Simulation summary

r²SCAN gives CuHfTa (space group P4/nmm) a states at the Fermi level of 0.78 per eV per atom.

r2SCAN+rVV10 predicts that LiTl2AgTe4 (space group I-4) has a hole mass (in the ab plane) of 0.59 m_e and a hole mass (along c) of 0.63 m_e.

r²SCAN predicts that Pd$_3$Pt$_2$Sn$_2$ (space group C2/m) has an interband ε2 (3 eV) of 9.4 and an interband ε2 (5 eV) of 7.2.

r2SCAN+U gives Ba5Mn3O12Cl (space group P63/m) a bulk over shear modulus of 2.17, a longitudinal sound speed of 4.55 km/s, a transverse sound speed of 2.43 km/s, a mean sound speed of 2.72 km/s, a Debye temperature of 311 K and a minimum lattice thermal conductivity of 0.77 W/(m K).

r2SCAN+rVV10 gives C7H18Br2N4OPdS (space group P-1) an electron density of states mass of 7.5 m_e, an effective density of conduction states at 300 K of 5.2e+20 per cm³, a distance to the next conduction band of 0.03 eV, a hole mass of 19 m_e, a hole density of states mass of 13 m_e and an effective density of valence states at 300 K of 1.1e+21 per cm³.

r2SCAN+rVV10 gives C10H16N4O5 (space group C2/c) an electron density of states mass of 15 m_e, an effective density of conduction states at 300 K of 1.4e+21 per cm³, a distance to the next conduction band of 0.00 eV, a hole mass of 3.7 m_e, a hole density of states mass of 7.5 m_e and an effective density of valence states at 300 K of 5.1e+20 per cm³.

r2SCAN+U+rVV10 predicts that Cl$_8$Fe$_2$RbTl (space group C2/m) has a field gradient Vzz (Fe) of -2.00 ×10²¹ V/m² and a field gradient's asymmetry (Fe) of 0.38.

r²SCAN gives AgIr$_4$Y$_5$ (space group P4/mmm) a states at the Fermi level per eV per atom of its element (Y 4d) of 0.29, a states at the Fermi level per eV per atom of its element (Ir 5d) of 0.21 and a states at the Fermi level per eV per atom of its element (Ag 4d) of 0.041.

r²SCAN gives CuLa$_2$Ru (space group Amm2) an interband ε2 (0.5 eV) of 51, an interband ε2 (0.75 eV) of 41, an interband ε2 (1 eV) of 39, an interband ε2 (1.25 eV) of 38, an interband ε2 (1.5 eV) of 35 and an interband ε2 (2 eV) of 26.

r²SCAN predicts that CsMnO$_8$Se$_2$ (space group C2/m) has a quadrupole coupling size (Mn) of 45.2 MHz, a highest NQR line (Mn) of 13.3 MHz, a field gradient Vzz (Se) of -6.86 ×10²¹ V/m² and a field gradient's asymmetry (Se) of 0.38.

r²SCAN predicts that Ga$_3$LaPt$_4$Sr$_2$ (space group P$\bar{4}$m2) has a permittivity at 633 nm (ε1) of -3.1 and a permittivity at 633 nm (ε2) of 13.

r2SCAN+U predicts that MgCoRuO6 (space group P-31c) has a field gradient's asymmetry (Ru) of 0.00, a quadrupole coupling size (Ru) of 62.9 MHz, a highest NQR line (Ru) of 18.9 MHz, a field gradient Vzz (O) of 2.30 ×10²¹ V/m², a field gradient's asymmetry (O) of 0.73 and a quadrupole coupling size (O) of 1.43 MHz.

r2SCAN+SOC gives C$_6$H$_4$BF$_3$N$_2$Se (space group P$\bar{1}$) a r2SCAN gap with the coupling of 2.05 eV.

r²SCAN predicts that Zn4O(AsO4)2 (space group P21/c) has an elastic constant (C11) of 190 GPa, an elastic constant (C12) of 77.0 GPa, an elastic constant (C13) of 94.2 GPa, an elastic constant (C22) of 126 GPa, an elastic constant (C23) of 77.0 GPa and an elastic constant (C33) of 179 GPa.

r²SCAN gives AsLi$_3$Pt$_2$ (space group I4$_1$/amd) a field gradient Vzz (As) of 4.59 ×10²¹ V/m², a field gradient's asymmetry (As) of 0.00, a quadrupole coupling size (As) of 34.5 MHz and a highest NQR line (As) of 17.2 MHz.

r²SCAN predicts that AlCrMn$_8$Ta$_2$ (space group Cm) has a nearest neighbours (Mn–Mn) of 2.35 Å, a nearest neighbours (Ta–Mn) of 2.76 Å, a nearest neighbours (Ta–Ta) of 2.78 Å, a nearest neighbours (Cr–Mn) of 2.79 Å and a nearest neighbours (Mn–Al) of 2.81 Å.

r²SCAN predicts that CrIr$_8$ (space group I4/mmm) has a unscreened plasma energy of free electrons of 7.21 eV, a least unscreened plasma energy over polarisations of 6.98 eV, a plasmonic quality −ε1/ε2 at 633 nm of 0.30, a sunlight absorbed by an opaque piece of 24 %, a daylight through a 10 nm film of 9 % and a width of hyperbolic range of 0.00 eV.

r2SCAN+rVV10 predicts that the Mössbauer signal from 237Np nuclei in NaNpSe$_2$ (space group R$\bar{3}$m) has an isomer shift against NpAl2 (Np) of 23 mm/s.

r²SCAN predicts that AgPRu (space group P4/nmm) has a colour CIELAB (L*) of 79, a colour CIELAB (a*) of -6, a colour CIELAB (b*) of 2 and a colour CIELAB (C*) of 6.

r2SCAN+rVV10 gives AgSeS2O8 (space group C2/m) an electron mass (at 3° from a) of 3.8 m_e, an electron mass (along b) of 11 m_e and an electron mass (at 3° from the normal to the ab plane) of 28 m_e.

r²SCAN gives AlMg$_2$Pt$_4$Si$_3$ (space group P$\bar{4}$m2) a plasma frequency of 4.70 eV, a rms Fermi velocity of 5.55 ×10⁵ m/s, a resistivity times mean free path of 13.4 ×10⁻¹⁶ Ω m², a lowest plasma frequency of 4.34 eV, a highest plasma frequency of 4.86 eV and a resistivity times mean free path along best axis of 12.6 ×10⁻¹⁶ Ω m².

r2SCAN+rVV10 shifted to the HSE06 gap gives C$_8$H$_6$N$_4$O$_8$ (space group P2$_1$/c) a refractive index at long wavelengths of 1.70, an electronic permittivity of 2.91, a refractive index at 589 nm of 1.74, a birefringence at long wavelengths of 0.255, a birefringence at 589 nm of 0.281 and a Abbe number of 30.

r2SCAN+rVV10 predicts that Cl$_6$NpRb$_2$ (space group Fm$\bar{3}$m) has an elastic constant (C11) of 24.5 GPa, an elastic constant (C12) of 13.0 GPa and an elastic constant (C44) of 10.0 GPa.

r²SCAN predicts that Co$_5$Fe$_4$ (space group I4/mmm) has a shear modulus of 111 GPa, a Young's modulus of 281 GPa, a Poisson ratio of 0.26, a density of 8.41 g/cm³, a hydrostatic bulk modulus of 196 GPa and a universal anisotropy index of 0.54.

r²SCAN predicts that Ag$_3$Pt (space group R$\bar{3}$m) has a volume of 17 Å³ per atom.

r²SCAN gives La$_5$MgZn$_6$ (space group Immm) an elastic constant (C44) of 27.5 GPa, an elastic constant (C55) of 14.7 GPa and an elastic constant (C66) of 35.8 GPa.

r²SCAN predicts that Am2O3 (space group P-3m1) has a nearest neighbours (Am–O) of 2.30 Å.

r2SCAN+rVV10 gives Zr3PoCl7 (space group P1) a mean Bader charge (Zr) of 1.84 e, a mean Bader charge (Po) of -0.65 e and a mean Bader charge (Cl) of -0.70 e.

r²SCAN predicts that Ag$_5$GaZn$_6$ (space group Immm) has a resistivity times mean free path along worst axis of 13.9 ×10⁻¹⁶ Ω m².

r2SCAN+rVV10 gives C16H12Cl2N4Zn (space group P-1) a distance to the next valence band of 0.00 eV.

r²SCAN predicts that Ba$_2$CRu$_2$Si$_2$ (space group C2/m) (remark: metallic, and in good metals electrons carry most of the heat) has a bulk over shear modulus of 1.78, a longitudinal sound speed of 4.41 km/s, a transverse sound speed of 2.50 km/s, a mean sound speed of 2.78 km/s, a Debye temperature of 293 K and a minimum lattice thermal conductivity of 0.66 W/(m K).

r2SCAN+rVV10 shifted to the HSE06 gap predicts that C$_9$H$_{11}$Cl$_3$N$_2$O$_3$ (space group P$\bar{1}$) has a refractive index at 589 nm (at 55° from b) of 1.58, a refractive index at 589 nm (at 36° from b) of 1.73 and a refractive index at 589 nm (at 38° from c) of 1.80.